Calculated properties

HSE06 predicts that CrW$_{2}$Si$_{2}$C$_{5}$ in P3m1 (at the lattice parameters of W$_{2}$HfSi$_{2}$C$_{5}$) has a magnetization M of 0.27 μB per atom. r2SCAN predicts that FeNi2Cu in P4/mmm (on the lattice of FePd2Cu) has a magnetization M of 1.12 μB per atom. ωB97X gives ZnVCaF$_{6}$ in P312 (at the lattice parameters of SrVZnF$_{6}$) a magnetization M of 0.33 μB per atom. MS-B86bl gives A15 Fe in Pm-3n a magnetization M of 2.57 μB per atom. As measured, Fe (bcc, Im-3m) has a saturation moment per atom of 2.2 μB.